The reaction (O)2Si(OEt)2* + H2O → (O)2Si(OH)(OEt)* + EtOH (co-reactant's ligand exchange; following O-H* + Si(OEt)4 → O-Si(OEt)3* + EtOH and then O-H* + O-Si(OEt)3* → (O)2Si(OEt)2* + EtOH; the grafted Si is bonded to two O of the surface) on amorphous SiO2 with 4.1 OH per nm² (1.45 nm² cell) was studied in transition-state theory on HSE06-D3(BJ)//r²SCAN+rVV10 with a CCSD(T) cluster correction (remark: r2SCAN+rVV10 missed its lab check on barriers; one patch of a glass that a learned potential made), where its log10 of the barrier-crossing rate in s⁻¹ per vacant site from the gas phase at 100 °C and 1 Torr equals -12.0, its log10 of the barrier-crossing rate in s⁻¹ per vacant site from the gas phase at 200 °C and 1 Torr equals -9.3, its log10 of the barrier-crossing rate in s⁻¹ per vacant site from the gas phase at 300 °C and 1 Torr equals -7.6, its log10 of the barrier-crossing rate in s⁻¹ per vacant site from the gas phase at 400 °C and 1 Torr equals -6.4, its log10 surface reaction rate constant (s⁻¹, from the adsorbed state, 100 °C) equals -7.5 and its log10 surface reaction rate constant (s⁻¹, from the adsorbed state, 200 °C) equals -3.7.